Calculated properties

[isotropic Eliashberg theory in PBEsol] Sr-Ga compound SrGa (Cmcm): superconducting transition temperature from isotropic Eliashberg theory = 1.0 K
[isotropic Eliashberg theory in PBEsol] Th-Hg compound ThHg (P4/mmm): superconducting transition temperature from isotropic Eliashberg theory = 0.4 K
[isotropic Eliashberg theory in PBEsol] LaIr3Al2 (P6/mmm): superconducting transition temperature from isotropic Eliashberg theory = 7.8 K
[isotropic Eliashberg theory in PBEsol] Zr4CN3 (Pm-3m): superconducting transition temperature from isotropic Eliashberg theory = 3.7 K
[isotropic Eliashberg theory in PBEsol] lanthanum bismuth telluride (La2BiTe) (R-3m): superconducting transition temperature from isotropic Eliashberg theory = 0.0 K
[isotropic Eliashberg theory in PBEsol] Ti-Mo-Zn compound Ti4Mo3Zn (Im-3m): superconducting transition temperature from isotropic Eliashberg theory = 11.6 K
[isotropic Eliashberg theory in PBEsol] ZrAl2Si (I4/mmm): superconducting transition temperature from isotropic Eliashberg theory = 2.6 K
[isotropic Eliashberg theory in PBEsol] LaBe (P63/mmc): superconducting transition temperature from isotropic Eliashberg theory = 0.2 K
[isotropic Eliashberg theory in PBEsol] zirconium copper antimonide (Zr2CuSb3) (P-4m2): superconducting transition temperature from isotropic Eliashberg theory = 0.6 K
[isotropic Eliashberg theory in PBEsol] K-Sr-Hg compound KSrHg2 (P4/mmm): superconducting transition temperature from isotropic Eliashberg theory = 1.7 K
[isotropic Eliashberg theory in PBEsol] Ba-Sr-Hg compound BaSrHg (I4mm): superconducting transition temperature from isotropic Eliashberg theory = 0.0 K
[isotropic Eliashberg theory in PBEsol] Ba-Ag-In-Bi compound BaAgIn2Bi (I4mm): superconducting transition temperature from isotropic Eliashberg theory = 0.9 K